Crystal & Case & Theory & Remark & Quadrupole coupling C_Q of ¹⁷O [MHz] & Field-gradient asymmetry η \\
\hline
amorphous InGaZnO$_{4}$ & O atom (bonded to 1 In, 1 Ga and 1 Zn; 2.71 Å from the defect) at an O vacancy holding one H (charge +1; as H on metal; the missing O was bonded to 1 Ga and 2 Zn; nearest metals Ga at 1.7 Å, Zn at 2.2 Å, Zn at 2.3 Å, Ga at 3.2 Å and Ga at 3.4 Å) & r2SCAN & such values missed their lab check; a learned potential made the glass & 2.29 & 0.66 \\